DFT results

At the r2SCAN level, ZnIrRhY2 (Imm2) shows a position of the reflectivity dip of 490 nm and a minimum reflectance of the dip of 44 %.